Computed values

tetragonal Sr2MnTeO6 in I4/m, (100) slab, film 11.2 angstroms in thickness
functional: GGA-PBEsol
remark: not the ground state
γ_surf: 0.4 J m⁻²

intermetallic AgAl, slab cut parallel to the (100) plane, slab thickness ca. 9 Å, Miller indices {110} referred to the underlying cubic lattice
functional: HSE
electronic DOS in a window of about ±0.2 eV centered on the Fermi energy: 0.320 states/eV per atom

La5NiTe2 in Pbam, (100) surface, 12.1 Å film
functional: r²SCAN
average nearest-neighbor distance ⟨dNN⟩: 2.978 Å
height difference between the highest and lowest nuclei in the film: 11.44 Å
minimum nearest-neighbour distance: 2.663 Å

monoclinic ordered PbSe0.375Te0.125S0.5 in Pm
functional: GGA-PBEsol
formation energy from the elements: -0.5 eV per atom